First-principles data

crystal & case & method & remark & energy relative to 0.875 perovskite CaTiO3 + 0.125 perovskite BaZrO3 [meV per formula unit] \\
\hline
(Ba, Zr) co-substituted perovskite CaTiO3 (1 Ba on Ca sites and 1 Zr on Ti sites per 8 formula units) & one quasi-random realization, no residual stress & HSE06 on r2SCAN+rVV10 geometries & not checked against measurements; the perovskite cell's tilts and polarity may come from its cation order & 130.0 \\